Computed values

Zr2S3Se (space group Fmm2)
functional: vdW-DF-cx
density of electronic states g(E) within roughly 0.2 eV on either side of the Fermi level: 0.452 states/eV per atom

PdGeSi (space group P4/nmm)
functional: DFT-HSE06
density of electronic states g(E) within roughly 0.2 eV on either side of the Fermi level: 0.261 states/eV per atom

YAuZn2Ge (space group I4mm)
functional: WC
density of electronic states g(E) within roughly 0.2 eV on either side of the Fermi level: 0.305 states/eV per atom

AuCuIn2 (space group P-6m2)
functional: DFT-HSE06
density of electronic states g(E) within roughly 0.2 eV on either side of the Fermi level: 0.281 states/eV per atom

LaO2 (space group Fm-3m)
functional: AM05
density of electronic states g(E) within roughly 0.2 eV on either side of the Fermi level: 1.807 states/eV per atom
average Fermi velocity: 1.716 10⁵ m/s

CoAl2 (space group I41/amd)
functional: DFT-PBEsol
density of electronic states g(E) within roughly 0.2 eV on either side of the Fermi level: 0.587 states/eV per atom

Ga2Cu6Ca (space group P4/mmm), lattice fixed to that of CaCu6Si2
functional: LAK
density of electronic states g(E) within roughly 0.2 eV on either side of the Fermi level: 0.331 states/eV per atom

Ti3S2Se2Te2 (space group P3m1)
functional: vdW-DF
density of electronic states g(E) within roughly 0.2 eV on either side of the Fermi level: 0.372 states/eV per atom

CdNbI4 (space group C2/m)
functional: rev-vdW-DF2
density of electronic states g(E) within roughly 0.2 eV on either side of the Fermi level: 0.711 states/eV per atom

Al2IrCo (space group I4/mmm), lattice fixed to that of CoNiAl2
functional: DFT-r2SCAN
density of electronic states g(E) within roughly 0.2 eV on either side of the Fermi level: 0.342 states/eV per atom

Bi2InZr2Hf4 (space group Amm2)
functional: DFT (LDA)
density of electronic states g(E) within roughly 0.2 eV on either side of the Fermi level: 0.369 states/eV per atom

Pd7V (space group Fm-3m)
functional: DFT (LDA)
density of electronic states g(E) within roughly 0.2 eV on either side of the Fermi level: 1.471 states/eV per atom
spin polarisation of the electronic states near the Fermi level: 23.45 %
largest local spin magnetic moment μ_spin: 0.824 Bohr magnetons

CrNbN (space group P4/nmm), +1% [110] uniaxial strain, lateral dimensions fixed
functional: rMS-RPBEl
density of electronic states g(E) within roughly 0.2 eV on either side of the Fermi level: 0.373 states/eV per atom
strain energy: 2.170 meV atom⁻¹
uniaxial tensile stress (negative in compression): 6.570 GPa

Cu3ScO6 (space group Cmmm), under uniaxial strain of -1.5% in the [010] direction
functional: optB88-vdW
density of electronic states g(E) within roughly 0.2 eV on either side of the Fermi level: 0.673 states/eV per atom

InAu6Ca2 (space group Fm-3m)
functional: vdW-DF-cx
density of electronic states g(E) within roughly 0.2 eV on either side of the Fermi level: 0.263 states/eV per atom

NiIr2 (space group P-3m1)
functional: DFT-PBEsol
density of electronic states g(E) within roughly 0.2 eV on either side of the Fermi level: 1.307 states/eV per atom
average Fermi velocity: 3.904 10⁵ m/s